Task: estimate the r2SCAN0 result for Cs2RbTlCl4 in I4/mmm.
Answer: computed direct gap E_g,dir 5.963 eV

Q: What does DFT-PBEsol give for TeS in P1?
A: The computed direct gap E_g,dir is 0.698 eV.

Task: estimate the DFT (LDA) result for In2Al3P5 in I-4m2 (at 3 GPa).
Answer: computed direct gap E_g,dir 1.249 eV

Task: estimate the DFT-HSE06 result for K2NaLiS2 in P-4m2.
Answer: computed direct gap E_g,dir 4.007 eV